Calculated properties

When a shorted capacitor of wurtzite GaN (0001) between Pd(111) electrodes (8 cation planes thick, fcc Pd strained to fit the film, abrupt single-domain model) is calculated with LDA on r2SCAN+rVV10 geometries (remark: the same calculation in HSE06 missed its lab check; in GaN, electron barriers came out too high and hole barriers too low), the electron barrier height for polarization directed away from the interface is 1.31 eV, the n-type Schottky barrier with polarisation pointing towards the interface is 1.09 eV, the hole barrier height for polarization directed away from the interface is 0.66 eV and the hole Schottky barrier height with polarization pointing toward the interface is 0.89 eV.
We ran PBEsol ΔSCF on r2SCAN geometries on As at the N position (As(N)) in beta-Si3N4 (P6_3/m) (charge 0, on the N site with 3 Si at 1.73 to 1.74 Å, atom: As with 3 Si at 2.16 to 2.19 Å and 2 N at 2.78 to 2.79 Å, part of the defect) (remark: such values missed their lab check) and found that its ΔEB(As 3d) relative to As_Si (q = +1) is -4.72 eV.
When gaseous SbCl3(NMe3) is calculated with PBE0-D3(BJ), the min. d(Sb-Cl) (central atom–ligand) is 2.355 Å, the maximum centre–ligand Sb–Cl bond distance is 2.392 Å, the Sb-N internuclear separation (center-ligand) is 2.649 Å, the IAO net atomic charge on the central antimony atom is 1.06 e and the net Bader charge on the Sb center is 1.62 e.
When the gas-phase oxygen transfer Ru(tmm)(CO)2 + N2O → RuO(tmm)(CO)2 + N2 (tmm: trimethylenemethane) is calculated with PBE0-D3(BJ)//ωB97X-D3(BJ) (remark: the same calculation in ωB97M-V missed its lab check on activation energies), the transition-state enthalpy relative to the separated reactants at 298 K for the triplet pathway is 181.1 kJ/mol.
When an O atom (bonded to 1 In and 3 Zn; 3.58 Å from the defect) at an O vacancy holding two H (charge +2; as one H on metal and a hydroxyl; the missing O was bonded to 1 In, 1 Ga and 2 Zn; nearest metals Ga at 1.9 Å, Zn at 2.1 Å, Zn at 2.5 Å, In at 2.6 Å and Ga at 3.5 Å) in amorphous InGaZnO4 generated with a cooling rate of 3 K/ps is calculated with HSE06 on r2SCAN geometries (remark: such values missed their lab check; a learned potential made the glass; includes a lasting rearrangement of the glass), the ¹⁷O QCC (C_Q) is -1.13 MHz.
When TiO2:Al,Ta (rutile, 1 Al_Ti + 1 Ta_Ti in 8 f.u.) (IrO2-clamped (110) epitaxial film, most stable arrangement identified, space group Cm, ideal rutile axis convention with a ≤ b) is calculated with DFT (PBEsol) (remark: not checked against measurements; for one orientation of the dopants), the a-axis lattice constant is 4.495 Å, the b lattice parameter is 4.495 Å, the length of lattice vector c is 3.154 Å, the cell volume per formula unit is 31.87 Å³ and the maximum lattice angle deviation from 90° is 0.3 deg.
We ran DFT (PBEsol) on Ga-Lu co-doped wurtzite AlN with 4.17% Ga and 4.17% Lu on the cation sites (0 GPa, Al44Ga2Lu2N48 quasirandom supercell, single configuration, one polar domain) (remark: not checked against measurements) and found that its stiffness tensor element c11 is 357 GPa, its stiffness tensor element c12 is 136 GPa, its stiffness tensor element c13 is 111 GPa, its stiffness tensor element c33 is 332 GPa and its stiffness tensor element c44 is 105 GPa.
When the gas-phase dissociative electron attachment e⁻ + Hf(NMe2)3(OMe) → Hf(NMe2)2(OMe)⁻ + NMe2 is calculated with B2GP-PLYP-D3(BJ)//ωB97X-D3(BJ) (remark: not checked against measurements), the reaction threshold energy from thermochemistry at 0 K is 3.91 eV.
When heavily Ga-doped Si3Ge (P-4m2) with 6.25% substitution on the Ge sublattice (7.5×10²⁰ cm⁻³) (ordered alloy, periodic dopants in charge state q = 0, undoped lattice parameters from r2SCAN, w/o SOC) is calculated with HSE06 on r2SCAN geometries (remark: this method missed its lab check), the rigid-band m*_opt of the dopant-free host at matched hole concentration is 0.348 m_0 and the unscreened plasma energy of the undoped host in the rigid-band approximation at the same hole concentration is 1.73 eV.
When the decomposition of surface-bound Nb(CH3)3Cl to surface-bound Nb(CH3)2Cl and CH3 on silicon-terminated NbSi2(10-12) is calculated with r2SCAN+rVV10//rev-vdW-DF2 (remark: this method puts whole depositions too far uphill; the surface itself rearranges), the surface reaction energy ΔE, each adsorbate in its own cell is -1.54 eV.
We ran r2SCAN ΔSCF on r2SCAN+rVV10 geometries on an N atom (bonded to 2 C and Hf, and to Ti of the surface; N-C 1.46 to 1.47 Å, N-Hf 2.29 Å, N-surface Ti 2.28 Å; one of 2 alike) of intact adsorbed HfCp(NMe2)3 on clean TiN(100) (surface coverage 0.86 nm⁻²) (remark: its lab check passed, but had no case like this) and found that its initial-state part of BE(N 1s) − BE(substrate N 1s) is 0.80 eV.
We ran ωB97M-V//PBE0-D3(BJ) on gaseous Pb(NMe2) and found that its electronic ground-state spin multiplicity is 2.
When the band of the bend of H bonded to two Si (the lower in wavenumber of 2 such; one mode per cell) at the reacting site after the step H* + H* → H2(g) (with both atoms from the first of two neighbouring top atoms that aren't dimerised (SiH-H and SiH-H); each site atom also has an outer H) on H-covered Ge(001)-2×1, with its top layer of Si (computational cell 2.6 nm² in area) is calculated with DFT (PBEsol) (remark: not checked against measurements; the product may have lower forms; rough, from few k-points), the IIR per cell (in-plane, x + y) is 75 km/mol.
We ran r2SCAN+rVV10//rev-vdW-DF2 on the reaction cyclo[CH2CH2CHCHCH]* → CpH* + H* on Si-terminated TiSi(210) (axes b < c < a) (remark: the same calculation in rev-vdW-DF2 missed its lab check) and found that its forward activation barrier from the adsorbed reactant is 0.72 eV.
When an O atom (bonded to 1 In, 1 Ga and 1 Zn at 1.83 to 2.07 Å) in amorphous In-Ga-Zn oxide (In:Ga:Zn = 3:1:2) (defect-free, quenched sample 1) is calculated with r2SCAN meta-GGA (remark: such values missed their lab check; a learned potential made the glass), the ¹⁷O QCC (C_Q) is 4.94 MHz and the η (EFG) is 0.53.
We ran PBEsol ΔSCF on r2SCAN+rVV10 geometries on an In atom (in C2H6In; bonded to 2 C, and to F of the surface) of reacted InMe3 (split into C2H6FIn (with F from the slab, with no bond to the surface) and CH3 (on Si)) on fluorine-passivated Si(100)-2×1 surface with a single F on every dimer atom (surface coverage 0.85 nm⁻²) (remark: not checked against measurements; other products may be lower) and found that its In 3d5/2 binding energy shift relative to In bonded to 3 C in gas-phase trimethylindium is 0.55 eV.